crystal  space group  case  method  remark  result
C₂₄H₁₆S₂  P2₁/c  at 1 GPa  LDA  -  calculated lowest direct bandgap 1.801 eV
lithium orthoantimonate  I4/mmm  -  vdW-DF2  without LO-TO splitting  ω_max(Γ) 598 1/cm
ZrIr₆Al  P4/mmm  under uniaxial strain of +2% in the [001] direction, other dimensions fixed  HSE06  -  calculated band gap 0.00 eV
chromium thiochloride  P3m1  at 2 GPa  rev-vdW-DF2  -  maximum site-projected spin moment 2.898 Bohr magnetons; MAE (positive for easy axis) 0.017 meV per atom; magnetocrystalline anisotropy energy per unit volume (positive values favor an easy axis) 0.148 MJ/m³; orbital moment m_orb of the most strongly magnetic element -0.017 Bohr magnetons
Ta₂TiO₆  Cm  -  MACE-MPA-0 (machine-learned potential)  -  θ_D from elastic constants 453.0 K
UNi₂P₂O₁₀  P1̄  -  HSE06  -  net magnetic moment μ 0.00 μB per atom
BaYNaSe₃  Cmcm  -  r2SCAN  -  cell volume per atom 28.3 Å3/atom
MgLa₂Co₂  Cmmm  -  SevenNet-l3i5 (machine-learned potential)  without LO-TO splitting  ω_max(Γ) 223 1/cm
Co₂PdPtMn₈  C2/m  -  MACE-MPA-0 (machine-learned potential)  -  arithmetic mean of the Voigt and Reuss shear moduli 72.26 GPa; VRH Young's modulus 164.9 GPa; Hill-averaged Poisson ratio 0.141; longitudinal acoustic velocity (polycrystalline average) 4.285 km s⁻¹; transverse sound velocity v_t of the polycrystalline aggregate 2.770 km s⁻¹; θ_D from elastic constants 388.7 K
ordered Cd₀.₈Hg₀.₂S₀.₂Te₀.₈  Cm  -  HSE06  -  calculated band gap 1.09 eV
V₆RhGa  Pm3̄  biaxially strained by -2.25% in the (110) plane, cell otherwise fixed  r2SCAN  -  D(E) averaged from about 0.2 eV below to about 0.2 eV above E_F 0.933 states/eV per atom; E_strained − E_unstrained 21.82 meV per atom; average in-plane stress (tensile positive) -12.05 GPa
LiCu₂TaSeS₃  C2  -  AM05  -  calculated band gap 1.82 eV